## HfPt6Ag (#123)
r2SCAN results
bulk modulus: 232 GPa

## TaNb2O6 (#136)
PBEsol results
bulk modulus: 244 GPa